Computed values

Q: What does DFT (PBEsol) give for NaTlO₂ in R-3m (remark: without LO-TO splitting)?
A: The highest phonon wavenumber at q = 0 (without LO–TO splitting) is 422 cm⁻¹.

Q: What does DFT (PBEsol) give for HfTiN2 in P-6m2 (remark: without LO-TO splitting)?
A: The highest phonon wavenumber at q = 0 (without LO–TO splitting) is 687 cm⁻¹.